Q: What does PET-MAD-S 1.6 (machine-learned potential) give for Pb5Ge2Sn3 (Imm2)?
A: The Hill-averaged shear modulus GH is 13.59 GPa, the Hill-averaged Young's modulus is 36.61 GPa, the Poisson's ratio (Voigt–Reuss–Hill average) is 0.347, the polycrystalline longitudinal sound velocity is 2.851 km/s, the polycrystalline shear wave velocity is 1.381 km/s and the θD from elastic constants is 140.2 K.

Task: estimate the PET-MAD-S 1.6 (machine-learned potential) result for monoclinic AlGa₂SbSe₃ (Cm).
Answer: Hill-averaged shear modulus GH 19.33 GPa, Hill-averaged Young's modulus 48.34 GPa, Poisson's ratio (Voigt–Reuss–Hill average) 0.250, polycrystalline longitudinal sound velocity 3.560 km/s, polycrystalline shear wave velocity 2.055 km/s and θD from elastic constants 225.8 K

Q: What does PET-OMat-S (machine-learned potential) give for tetragonal AlAu₂Pd₂ (I4/mmm)?
A: The Hill-averaged shear modulus GH is 32.41 GPa, the Hill-averaged Young's modulus is 90.35 GPa, the elastic tensor component C11 is 170.1 GPa, the elastic tensor component C12 is 123.1 GPa, the elastic tensor component C13 is 132.2 GPa and the elastic tensor component C33 is 164.6 GPa.

Task: estimate the PET-OMat-S (machine-learned potential) result for orthorhombic Sc₄SiPS₂ (Cccm).
Answer: Hill-averaged shear modulus GH 59.70 GPa, Hill-averaged Young's modulus 147.5 GPa, ω_max(Γ) of the simulation cell 355.9 1/cm, configurational energy (I-4m2 ordering taken as zero) 1.231 meV per atom, Poisson's ratio (Voigt–Reuss–Hill average) 0.235 and polycrystalline longitudinal sound velocity 7.169 km/s

Task: estimate the SevenNet-l3i5 (machine-learned potential) result for rhombohedral HfLa₂MgO₆ (R3).
Answer: Hill-averaged shear modulus GH 64.39 GPa, Hill-averaged Young's modulus 161.2 GPa, elastic tensor component C11 245.4 GPa, elastic tensor component C12 116.2 GPa, elastic tensor component C13 52.55 GPa and elastic tensor component C33 125.8 GPa

Task: estimate the DFT (PBEsol) result for Mg2Cd3Se5 (I-4m2).
Answer: Hill-averaged shear modulus GH 15.13 GPa, Hill-averaged Young's modulus 41.23 GPa, elastic tensor component C11 75.80 GPa, elastic tensor component C12 31.36 GPa and elastic tensor component C13 43.99 GPa

Q: What does PET-OMat-S (machine-learned potential) give for hexagonal V₃ZrHf₂N₆ (P-62m)?
A: The Hill-averaged shear modulus GH is 192.2 GPa, the Hill-averaged Young's modulus is 469.4 GPa, the elastic tensor component C11 is 535.6 GPa, the elastic tensor component C12 is 124.3 GPa, the elastic tensor component C13 is 132.3 GPa and the elastic tensor component C33 is 690.4 GPa.

Task: estimate the PET-OMat-S (machine-learned potential) result for monoclinic PdLa₄PS₂ (P2/m).
Answer: Hill-averaged shear modulus GH 26.49 GPa, Hill-averaged Young's modulus 70.74 GPa, Poisson's ratio (Voigt–Reuss–Hill average) 0.335, polycrystalline longitudinal sound velocity 4.267 km/s, polycrystalline shear wave velocity 2.124 km/s and θD from elastic constants 237.2 K

Task: estimate the PET-OMat-S (machine-learned potential) result for monoclinic Ge₅SnS₅Se (Pm).
Answer: Hill-averaged shear modulus GH 19.80 GPa, Hill-averaged Young's modulus 49.90 GPa, Poisson's ratio (Voigt–Reuss–Hill average) 0.260, polycrystalline longitudinal sound velocity 3.706 km/s, polycrystalline shear wave velocity 2.110 km/s and θD from elastic constants 247.6 K

Q: What does PET-OMat-S (machine-learned potential) give for orthorhombic Al₄Ni₂CoPt (Amm2)?
A: The Hill-averaged shear modulus GH is 59.99 GPa, the Hill-averaged Young's modulus is 160.6 GPa, the Poisson's ratio (Voigt–Reuss–Hill average) is 0.338, the polycrystalline longitudinal sound velocity is 5.582 km/s, the polycrystalline shear wave velocity is 2.759 km/s and the θD from elastic constants is 396.0 K.

Q: What does PET-OMat-S (machine-learned potential) give for monoclinic Ni₂Pd₃Co₄ (C2/m)?
A: The Hill-averaged shear modulus GH is 71.74 GPa, the Hill-averaged Young's modulus is 187.6 GPa, the Poisson's ratio (Voigt–Reuss–Hill average) is 0.308, the polycrystalline longitudinal sound velocity is 5.095 km/s, the polycrystalline shear wave velocity is 2.685 km/s and the θD from elastic constants is 385.4 K.

Task: estimate the PET-OMat-S (machine-learned potential) result for Co5CuGa4 (P4/mmm).
Answer: Hill-averaged shear modulus GH 70.51 GPa, Hill-averaged Young's modulus 186.1 GPa, elastic tensor component C11 215.4 GPa, elastic tensor component C12 155.7 GPa, elastic tensor component C13 142.9 GPa and elastic tensor component C33 234.3 GPa

Q: What does r2SCAN+rVV10 give for triclinic C₂₀H₈F₂Mn₂O₈S₂ (P-1)?
A: The Hill-averaged shear modulus GH is 3.92 GPa, the Hill-averaged Young's modulus is 10.55 GPa and the Poisson's ratio (Voigt–Reuss–Hill average) is 0.347.

Q: What does MACE-MPA-0 (machine-learned potential) give for tetragonal Ir₅MnV₄ (P4/mmm)?
A: The Hill-averaged shear modulus GH is 112.3 GPa, the Hill-averaged Young's modulus is 289.6 GPa, the elastic tensor component C11 is 410.6 GPa, the elastic tensor component C12 is 70.21 GPa, the elastic tensor component C13 is 180.7 GPa and the elastic tensor component C33 is 404.2 GPa.

Task: estimate the SevenNet-l3i5 (machine-learned potential) result for monoclinic Ti₃Mg₂O₈ (C2/m).
Answer: Hill-averaged shear modulus GH 39.93 GPa, Hill-averaged Young's modulus 109.3 GPa, Poisson's ratio (Voigt–Reuss–Hill average) 0.369, polycrystalline longitudinal sound velocity 7.246 km/s, polycrystalline shear wave velocity 3.300 km/s and θD from elastic constants 495.7 K

Task: estimate the r2SCAN meta-GGA result for NaLiPb2Cl6 (R3) (on the lattice of NaLiSn2Cl6).
Answer: Hill-averaged shear modulus GH 7.90 GPa, Hill-averaged Young's modulus 20.71 GPa, elastic tensor component C11 30.15 GPa, elastic tensor component C12 17.28 GPa and elastic tensor component C13 12.20 GPa